DFT-r2SCAN run on GaPd₃Ca₂ in R3̄m finished: K0 = 95 GPa
DFT-r2SCAN run on MgY₃ in P6₃/mmc finished: K0 = 39 GPa
DFT-r2SCAN run on Pd₃Co₄ in I4/mmm finished: K0 = 193 GPa
DFT-r2SCAN run on Ir₆ScSi₄ in P6̄m2 finished: K0 = 265 GPa